MgNi2Al9 in I41/amd by r²SCAN → position of the reflectivity dip 390 nm, reflectance at the local minimum of the reflection spectrum 64 %
Sc4NiAu3 in P4/mmm by r²SCAN → position of the reflectivity dip 500 nm, reflectance at the local minimum of the reflection spectrum 29 %
YPd6Cu6 in Immm by r²SCAN → position of the reflectivity dip 480 nm, reflectance at the local minimum of the reflection spectrum 53 %
SrCaSn2P2 in P4mm by r²SCAN+rVV10 → position of the reflectivity dip 410 nm, reflectance at the local minimum of the reflection spectrum 30 %
Sc3Ni2Al in P4/mmm by r²SCAN → position of the reflectivity dip 480 nm, reflectance at the local minimum of the reflection spectrum 42 %
SrCa5Ga6 in Cmmm by r²SCAN → position of the reflectivity dip 480 nm, reflectance at the local minimum of the reflection spectrum 46 %
BiZrGe2O8 in I-4m2 by r²SCAN → position of the reflectivity dip 440 nm, reflectance at the local minimum of the reflection spectrum 10 %
GdMn2Ge2 in I4/mmm by r²SCAN → position of the reflectivity dip 400 nm, reflectance at the local minimum of the reflection spectrum 44 %
TiNiRhGa in I-4m2 by r²SCAN → position of the reflectivity dip 440 nm, reflectance at the local minimum of the reflection spectrum 49 %
CaHf2Pt2 in I4/mmm by r²SCAN → position of the reflectivity dip 560 nm, reflectance at the local minimum of the reflection spectrum 38 %
Sc2Ru2Al in Immm by r²SCAN → position of the reflectivity dip 410 nm, reflectance at the local minimum of the reflection spectrum 50 %
CaMgPd2Al2 in P-3m1 by r²SCAN → position of the reflectivity dip 450 nm, reflectance at the local minimum of the reflection spectrum 31 %